- MnCoS₂ (P-4m2), sheet, number of layers: 2: LDA work function Φ 5.10 eV
- BaMg5Ga2 (Immm), (100) surface, 11.2 Å film: r²SCAN+SOC work function Φ 3.37 eV
- NiAu₂Sn₄(001) surface (C2/m), 17.3 Å slab: HSE06 work function Φ 4.60 eV
- LiO2 (Pbca), (100) surface, 7.7 Å film: PBEsol work function Φ 5.36 eV